Calculated properties

## Pd2CuAl [#139], Fe-for-Pd substitution (Fe_{Pd}), 6.25% Fe
r²SCAN results
DOS near E_F (about ±0.4 eV): 0.289 states/eV per atom
spin polarisation in the vicinity of the Fermi level: -17.12 %
net spin magnetic moment per cell: 1.955 Bohr magnetons
highest spin moment of any atom: 2.518 Bohr magnetons

## BaCuAs [#194], neutral F interstitial defect (F_{i}), 24-atom cell
r²SCAN results
DOS near E_F (about ±0.4 eV): 0.186 states/eV per atom

## MoVS3Te [#187]
GGA-PBEsol results
DOS near E_F (about ±0.4 eV): 0.533 states/eV per atom
highest spin moment of any atom: 0.000 Bohr magnetons

## Ba4O3 [#166], Sr-for-Ba substitution (Sr_{Ba}) (3-fold site), 1 in 16
r²SCAN+SOC results
DOS near E_F (about ±0.4 eV): 0.376 states/eV per atom

## PtNiCu2 [I-4m2], Co substituting for Cu (site 1 of 2), 6.25% Co
GGA-PBEsol results
remark: doubtful: the average over energy may be far from the value at the Fermi level itself, and can even change the other way
DOS near E_F (about ±0.4 eV): 1.110 states/eV per atom

## LaAu2Ge2 [#129], neutral La monovacancy (V_{La}), 40-atom cell
HSE results
DOS near E_F (about ±0.4 eV): 0.325 states/eV per atom

## TaPt3Se8 [#164], P-for-Se substitution (P_{Se}) (site 2 of 4), 1 in 24
HSE06+D3(BJ) results
DOS near E_F (about ±0.4 eV): 0.216 states/eV per atom

## Pd3Au2Al [#65], Zn-for-Pd substitution (Zn_{Pd}) (13-fold site), 5.56% Zn
GGA-PBEsol results
DOS near E_F (about ±0.4 eV): 0.303 states/eV per atom

## Hf3TaN4 [#25]
GGA-PBEsol results
DOS near E_F (about ±0.4 eV): 0.310 states/eV per atom

## La2Ni9Si [Cmmm]
r²SCAN+rVV10 results
DOS near E_F (about ±0.4 eV): 0.854 states/eV per atom

## Mg2Sc6CO [Fm-3m]
optB88-vdW results
DOS near E_F (about ±0.4 eV): 0.941 states/eV per atom

## PtNiAl2 [#119], neutral Pt monovacancy (V_{Pt}), 36-atom cell
DFT-LDA results
DOS near E_F (about ±0.4 eV): 0.279 states/eV per atom